crystal, symmetry, functional, result
Tl2MoBr4Cl2, C2/m, r²SCAN+U+rVV10, normalized first moment of the occupied Br 4p projected density of states about the VBM -1.90 eV; Cl 3p PDOS per atom integrated over occupied states 5.4; normalized first moment of the occupied Cl 3p projected density of states about the VBM -2.60 eV
KCuZrSe3, "Cmcm, No. 63", r²SCAN, normalized first moment of the occupied Se 4p projected density of states about the VBM -3.20 eV
KCaInCl6, "P-31c, No. 163", r²SCAN+rVV10, normalized first moment of the occupied Cl 3p projected density of states about the VBM -0.91 eV
Rb5SbS4Br2, "Amm2, No. 38", r²SCAN+rVV10, normalized first moment of the occupied S 3p projected density of states about the VBM -1.07 eV; Br 4p PDOS per atom integrated over occupied states 5.8; normalized first moment of the occupied Br 4p projected density of states about the VBM -1.51 eV